Simulation summary

WMn2Al (space group P4/mmm) / rMS-RPBEl (remark: doubtful) / spin polarization near the Fermi level: -82.00 %
C2N4O4S3 (space group C2/c) / DFT-LDA / calculated E_gap: 1.80 eV
Nb2CoIrPt8 (space group P-4m2) / SevenNet-l3i5 (machine-learned potential) / mean atomic volume: 17.1 Å3/atom
Pb6S2SeTe3 (space group C2/m), -0.75% (001) biaxial strain / MN12-SX / calculated minimum direct energy gap: 1.316 eV / median optical transition energy: 3.079 eV
BeMg2Se2Te (space group P3m1) / r²SCAN / Debye temperature (elastic): 275.0 K
Pt2Cu7 (space group Immm) / HSE / calculated E_gap: 0.00 eV
Ca3V2O8 (space group C2) / GGA-PBEsol / mean first-shell distance ⟨R⟩ for the Ca site: 2.602 Å
Cu4SnGeTe6 (space group Cm), uniaxial [010] strain of -0.5% / r²SCAN / maximum distance from Sn to its first-shell neighbors: 2.860 Å / mean transverse normal strain: 0.135 %
InGaP2 (space group P3m1), +3% biaxial strain in the (0001) plane, other dimensions held / GGA-PBEsol (remark: doubtful: the gap is so narrow that the bands may be inverted) / direction-averaged hole mass mh (harmonic mean): 0.159 mₑ
Mn5Co6Si (space group Immm) / MACE-MPA-0 (machine-learned potential) / formation enthalpy: -0.18 eV/atom
CuCNTe (space group P6_3mc) / GGA-PBEsol / average electron effective mass: 0.67 mₑ
Hf2Sn3S10 (space group P-3m1) / r2SCAN+D3(BJ) / calculated minimum direct energy gap: 2.004 eV